At the HSE06 level, SrAg2Zn (space group R3m) shows a theoretical E_gap of 0.00 eV.